- CsCl-type BePd, spin-orbit: if heavy: r2SCAN meta-GGA logarithmically averaged phonon energy ħω_log 15.6 meV, intrinsic London penetration depth from r²SCAN, with any correction for spin-orbit coupling 33 nm, clean-limit coherence length (r2SCAN, with any SOC correction) 942 nm, r2SCAN Fermi-surface spread of the superconducting gap Δk, including any spin-orbit correction 75 %, electron–phonon coupling constant times mean square phonon energy (r2SCAN, including any spin–orbit correction) 373 meV²